According to BEEF-vdW on rev-vdW-DF2 geometries, an ordered monolayer of the thiol C11H24OS (R-SH → RS* + H*, R = 11-hydroxyundecyl, H* on a surface anion) on bare rutile SnO2(110) (remark: not checked against measurements; sensitive to the slab's thickness; a small difference, which magnifies errors) has a ΔE per added molecule (2.33 → 3.11 molecules/nm², ΔE < 0 favorable) of -1.5 eV and a ΔE per added molecule (3.11 → 4.66 molecules/nm², ΔE < 0 favorable) of -0.6 eV.

According to optB88-vdW on rev-vdW-DF2 geometries, an ordered monolayer of the sulfonic acid C6H6O3S (R-SO3H → RSO3* + ½ H2, R = phenyl) on clean Ag(111) (remark: not checked against measurements; a small difference, which magnifies errors) has a ΔE per added molecule (3.47 → 3.97 molecules/nm², ΔE < 0 favorable) of -2.2 eV and a ΔE per added molecule (3.97 → 4.63 molecules/nm², ΔE < 0 favorable) of -2.2 eV.

According to BEEF-vdW on rev-vdW-DF2 geometries, an ordered monolayer of the carboxylic acid C12H25NO2 (R-COOH → RCOO* + H*, R = 11-aminoundecyl, H* on a surface anion) on bare rutile TiO2(110) (remark: not checked against measurements; sensitive to the slab's thickness; a small difference, which magnifies errors; at one density or more, protons moved, so the layer isn't quite the equation's product) has a ΔE per added molecule (2.61 → 3.49 molecules/nm², ΔE < 0 favorable) of -2.0 eV.

According to rev-vdW-DF2, an ordered monolayer of the phosphonic acid C12H27O3P (R-PO(OH)2 → RPO3H* + H*, R = dodecyl, H* on a surface anion) on bare tetragonal SrTiO3(001), TiO2-ended (remark: not checked against measurements; a small difference, which magnifies errors) has a ΔE per added molecule (2.20 → 3.30 molecules/nm², ΔE < 0 favorable) of -4.5 eV.

According to rev-vdW-DF2, an ordered monolayer of the thiol C6HF5S (R-SH → RS* + H*, R = pentafluorophenyl, H* on a surface anion) on clean GaN(10-10) surface (remark: not checked against measurements; a small difference, which magnifies errors) has a ΔE per added molecule (2.43 → 3.04 molecules/nm², ΔE < 0 favorable) of -3.1 eV and a ΔE per added molecule (3.04 → 4.06 molecules/nm², ΔE < 0 favorable) of -2.2 eV.

According to optB88-vdW on rev-vdW-DF2 geometries, an ordered monolayer of the phosphonic acid C6H2F5O3P (R-PO(OH)2 → RPO3H* + ½ H2, R = pentafluorophenyl) on bare Au(111) (remark: not checked against measurements; without the herringbone reconstruction; a small difference, which magnifies errors) has a ΔE per added molecule (2.75 → 3.43 molecules/nm², ΔE < 0 favorable) of -1.8 eV and a ΔE per added molecule (3.43 → 3.92 molecules/nm², ΔE < 0 favorable) of -1.6 eV.

According to optB88-vdW on rev-vdW-DF2 geometries, an ordered monolayer of the amine C12H27N (R-NH2 → RNH2*, R = dodecyl) on bare rutile GeO2(110) (remark: not checked against measurements; sensitive to the slab's thickness; a small difference, which magnifies errors; at one density or more, not every molecule is bonded to the surface) has a ΔE per added molecule (3.74 → 4.20 molecules/nm², ΔE < 0 favorable) of -1.9 eV.

According to BEEF-vdW on rev-vdW-DF2 geometries, an ordered monolayer of the thiol C12H26S (R-SH → RS* + ½ H2, R = dodecyl) on clean Ni(111) (remark: not checked against measurements; a small difference, which magnifies errors) has a ΔE per added molecule (3.85 → 4.81 molecules/nm², ΔE < 0 favorable) of -2.1 eV.

At the BEEF-vdW on rev-vdW-DF2 geometries level, an ordered monolayer of the thiol C6H6S (R-SH → RS* + ½ H2, R = phenyl) on clean Al(111) (remark: not checked against measurements; a thicker slab binds a little more weakly; a small difference, which magnifies errors) shows a ΔE per added molecule (3.63 → 4.15 molecules/nm², ΔE < 0 favorable) of -0.6 eV and a ΔE per added molecule (4.15 → 4.84 molecules/nm², ΔE < 0 favorable) of -0.1 eV.

According to BEEF-vdW on rev-vdW-DF2 geometries, an ordered monolayer of the phosphonic acid C11H26NO3P (R-PO(OH)2 → RPO3H* + ½ H2, R = 11-aminoundecyl) on clean NiAl(110) surface (remark: not checked against measurements; a small difference, which magnifies errors) has a ΔE per added molecule (3.46 → 4.33 molecules/nm², ΔE < 0 favorable) of -3.1 eV.

According to optB88-vdW on rev-vdW-DF2 geometries, an ordered monolayer of the thiol C18H38S (R-SH → RS* + ½ H2, R = octadecyl) on clean Nb(110) (remark: not checked against measurements; a small difference, which magnifies errors) has a ΔE per added molecule (3.72 → 4.34 molecules/nm², ΔE < 0 favorable) of -4.9 eV and a ΔE per added molecule (4.34 → 5.21 molecules/nm², ΔE < 0 favorable) of -4.0 eV.

According to optB88-vdW on rev-vdW-DF2 geometries, an ordered monolayer of the phosphonic acid C10H6F17O3P (R-PO(OH)2 → RPO3H* + ½ H2, R = 1H,1H,2H,2H-perfluorodecyl) on clean Pd(111) (remark: not checked against measurements; r2SCAN+rVV10's magnetism here may be an artefact; a small difference, which magnifies errors; at one density or more, without spin, though the layer may be magnetic) has a ΔE per added molecule (2.54 → 3.05 molecules/nm², ΔE < 0 favorable) of -3.0 eV.

According to optB88-vdW on rev-vdW-DF2 geometries, an ordered monolayer of the sulfonic acid C18H38O3S (R-SO3H → RSO3* + H*, R = octadecyl, H* on a surface anion) on bare wurtzite ZnO(10-10) (remark: not checked against measurements; a small difference, which magnifies errors) has a ΔE per added molecule (2.39 → 2.98 molecules/nm², ΔE < 0 favorable) of -4.9 eV and a ΔE per added molecule (2.98 → 3.98 molecules/nm², ΔE < 0 favorable) of -4.6 eV.

At the optB88-vdW on rev-vdW-DF2 geometries level, an ordered monolayer of the amine C10H6F17N (R-NH2 → RNH2*, R = 1H,1H,2H,2H-perfluorodecyl) on clean MgO(100) surface (remark: not checked against measurements; a small difference, which magnifies errors) shows a ΔE per added molecule (2.84 → 3.25 molecules/nm², ΔE < 0 favorable) of -0.7 eV and a ΔE per added molecule (3.25 → 3.79 molecules/nm², ΔE < 0 favorable) of -2.2 eV.

According to optB88-vdW on rev-vdW-DF2 geometries, an ordered monolayer of the phosphonic acid C4H11O3P (R-PO(OH)2 → RPO3H* + ½ H2, R = butyl) on clean ZrN(100) surface (remark: not checked against measurements; a small difference, which magnifies errors) has a ΔE per added molecule (3.18 → 3.82 molecules/nm², ΔE < 0 favorable) of -4.3 eV and a ΔE per added molecule (3.82 → 4.77 molecules/nm², ΔE < 0 favorable) of -4.6 eV.

According to optB88-vdW on rev-vdW-DF2 geometries, an ordered monolayer of the amine C10H6F17N (R-NH2 → RNH2*, R = 1H,1H,2H,2H-perfluorodecyl) on bare Co(0001) (remark: not checked against measurements; a small difference, which magnifies errors) has a ΔE per added molecule (2.72 → 3.17 molecules/nm², ΔE < 0 favorable) of -2.5 eV and a ΔE per added molecule (3.17 → 3.81 molecules/nm², ΔE < 0 favorable) of -1.9 eV.

According to BEEF-vdW on rev-vdW-DF2 geometries, an ordered monolayer of the phosphonic acid C11H26NO3P (R-PO(OH)2 → RPO3H* + ½ H2, R = 11-aminoundecyl) on clean Pt(111) (remark: not checked against measurements; a small difference, which magnifies errors) has a ΔE per added molecule (3.75 → 4.28 molecules/nm², ΔE < 0 favorable) of -1.4 eV.

At the r2SCAN+rVV10 on rev-vdW-DF2 geometries level, an ordered monolayer of the carboxylic acid C7H6O2 (R-COOH → RCOO* + ½ H2, R = phenyl) on clean Ti(0001) (remark: not checked against measurements; r2SCAN+rVV10's magnetism here may be an artefact; a small difference, which magnifies errors; at one density or more, a carboxylate has bent over, and binds through its carbon too; at one density or more, without spin, though the layer may be magnetic) shows a ΔE per added molecule (3.37 → 3.85 molecules/nm², ΔE < 0 favorable) of -4.7 eV and a ΔE per added molecule (3.85 → 4.49 molecules/nm², ΔE < 0 favorable) of -6.2 eV.

At the rev-vdW-DF2 level, an ordered monolayer of the phosphonic acid C12H27O3P (R-PO(OH)2 → RPO3H* + H*, R = dodecyl, H* on a surface anion) on bare RuO2(110) (remark: not checked against measurements; r2SCAN+rVV10's magnetism here may be an artefact; a small difference, which magnifies errors; at one density or more, a proton has passed between the heads, so the equation gives their average form; at one density or more, without spin, though the layer may be magnetic) shows a ΔE per added molecule (2.55 → 3.40 molecules/nm², ΔE < 0 favorable) of -2.6 eV.

At the optB88-vdW on rev-vdW-DF2 geometries level, an ordered monolayer of the carboxylic acid C8H8O2 (R-COOH → RCOO* + ½ H2, R = benzyl) on clean RuAl(110) surface (remark: not checked against measurements; r2SCAN+rVV10's magnetism here may be an artefact; a small difference, which magnifies errors; at one density or more, a ring has leant over, and binds through its carbons) shows a ΔE per added molecule (3.19 → 3.99 molecules/nm², ΔE < 0 favorable) of -2.2 eV.

According to rev-vdW-DF2, an ordered monolayer of the sulfonic acid C8H18O3S (R-SO3H → RSO3* + ½ H2, R = octyl) on clean Ta(110) (remark: not checked against measurements; a small difference, which magnifies errors) has a ΔE per added molecule (3.72 → 4.35 molecules/nm², ΔE < 0 favorable) of -3.1 eV and a ΔE per added molecule (4.35 → 5.21 molecules/nm², ΔE < 0 favorable) of -2.5 eV.

At the BEEF-vdW on rev-vdW-DF2 geometries level, an ordered monolayer of the carboxylic acid C7H5F9O2 (R-COOH → RCOO* + H*, R = 1H,1H,2H,2H-perfluorohexyl, H* on a surface anion) on unmodified WO3(001) in the monoclinic phase (remark: not checked against measurements; a small difference, which magnifies errors; at one density or more, protons moved, so the layer isn't quite the equation's product) shows a ΔE per added molecule (1.84 → 3.69 molecules/nm², ΔE < 0 favorable) of -1.5 eV.